gas-phase reaction BFCl2 → BCl2 + F
functional: PBE0-D3(BJ)
B-F distance to the leaving ligand in the reactant: 1.310 Å
total Wiberg-Mayer bond order to the leaving ligand: 0.99
relaxed force constant of the bond that breaks: 697 N/m
Bader charge on the leaving ligand in the reactant: -0.83 e
electronic dissociation energy to unrelaxed fragments: 681 kJ/mol